Simulation summary

HfMoAs4 (space group Cm), (010) surface, 8.4 Å film by r2SCAN meta-GGA -> electron work function 4.52 eV
Ga2Al2GeO8 (space group C2/m), neutral O vacancy (next to 2 Al and 1 Ge), 26-atom cell, from the pure elements by MACE-MPA-0 (machine-learned potential) -> E_f 5.40 eV
TiSnS4 (space group Imma), (110) surface, 7.5 Å film by DFT (PBEsol) -> conduction band minimum below the vacuum level 5.51 eV
TiMoN₂ (space group P3̄m1) by BLYP (remark: doubtful: it includes the strain energy of another functional's geometry) -> formation energy from the elements -0.86 eV/atom